Simulation summary

compound, space group, functional, density of states within about 0.2 eV of the Fermi level [states/eV per atom]
HfW3C2N2, R-3m, HISS, 0.400
BaSr₂Ag₄, Immm, r2SCAN meta-GGA, 0.474